Experiment gives Pd1.5Te2 (alloy) a superconducting temperature of 2.21 K. At the Eliashberg theory (on r²SCAN's linear response, with PBEsol's spin-orbit correction) level, Pd3Te4 (space group P-3m1) (spin-orbit: if heavy) shows a superconducting temperature by isotropic Eliashberg theory of 1.8 K, a superconducting temperature by anisotropic Eliashberg theory in r2SCAN, with any correction for spin-orbit coupling of 2.0 K, an electron-phonon coupling λ of 0.63, a logarithmic mean energy of the phonons that couple in r2SCAN, with any correction for spin-orbit coupling of 9.3 meV, a Sommerfeld coefficient γ in r2SCAN, with any correction for spin-orbit coupling of 13.44 mJ/(mol K²) and a London penetration depth without defects in r2SCAN, with any correction for spin-orbit coupling of 57 nm. According to isotropic Eliashberg theory in r²SCAN, TiCu5 (space group F-43m) has a superconducting temperature by isotropic Eliashberg theory of 6.7 K. According to isotropic Eliashberg theory in r²SCAN, MoSi (space group P213) has a superconducting temperature by isotropic Eliashberg theory of 11.5 K. At the isotropic Eliashberg theory in r²SCAN level, Sc2RuZn3 (space group R-3m) shows a superconducting temperature by isotropic Eliashberg theory of 0.4 K. According to isotropic Eliashberg theory in r²SCAN, ErTl (space group Cmcm) has a superconducting temperature by isotropic Eliashberg theory of 0.3 K. At the isotropic Eliashberg theory in r²SCAN level, Pd6HgTe2 (space group I4mm) shows a superconducting temperature by isotropic Eliashberg theory of 0.3 K. According to isotropic Eliashberg theory in r²SCAN, Pb2La4I2Cl (space group P-3m1) has a superconducting temperature by isotropic Eliashberg theory of 0.0 K. At the isotropic Eliashberg theory in PBEsol level, TmZr2Sn (space group Cmcm) shows a superconducting temperature by isotropic Eliashberg theory of 0.0 K. At the isotropic Eliashberg theory in r²SCAN level, SrLa2Ga6 (space group P6/mmm) shows a superconducting temperature by isotropic Eliashberg theory of 2.7 K. At the isotropic Eliashberg theory in r²SCAN level, NdRhCu (space group Imma) shows a superconducting temperature by isotropic Eliashberg theory of 0.0 K. At the isotropic Eliashberg theory in r²SCAN level, Sr3Ga3Al (space group C2/m) shows a superconducting temperature by isotropic Eliashberg theory of 0.5 K. At the isotropic Eliashberg theory in r²SCAN level, La3HgO2 (space group Immm) shows a superconducting temperature by isotropic Eliashberg theory of 0.9 K.